First-principles data

Crystal, Space group, Method, Excess of the smallest direct bandgap over the fundamental bandgap at the DD-r2SCANH level [eV]
Ga₄GeSb₂Te, "I-42m, No. 121", DD-r²SCANH with spin-orbit coupling, 0.00
Ca₅N₆Si₂, "C2/m, No. 12", DD-r²SCANH, 0.04